DFT results

Crystal  Symmetry  Theory  Remark  Mixing enthalpy with respect to P4/mmm Ba2SnTiO6 and P4/mmm Sr2SnTiO6 [meV atom⁻¹]
BaSrSnTiO6  Pmmm  rigid-ion Morse (force field)  doubtful: the cell and its end members may not have kept one structure  1.851